Simulation summary

Formula; System; Functional; Remark; Result
O vacancy near the amorphous Al₂O₃/amorphous InGaZnO₄ interface; 4.3 Å into the amorphous Al2O3 from interface 1, at a site bonded to 4 Al; HISS; "one site in one model; one charge is only metastable; the same calculation in HSE06 missed its lab check"; (+1/0) charge transition level above the a-InGaZnO₄ VBM 4.75 eV
oxygen-vacancy–nitrogen complex near the amorphous SiO₂/amorphous InGaZnO₄ interface (model no. 2); 2.3 Å into the amorphous InGaZnO4 from interface 1; TASK; "one site in one model; includes a wider rearrangement of the stack; the same calculation in HSE06 missed its lab check"; (+1/-1) charge transition level above the a-InGaZnO₄ VBM 1.08 eV